DFT results

[r²SCAN] MgIrSb [F-43m, #216], H interstitial defect: binding energy of one added H atom = -0.20 eV, volume that one added H atom takes up = 3.8 Å³, change of the cell's net moment with one H atom added = 0.00 μB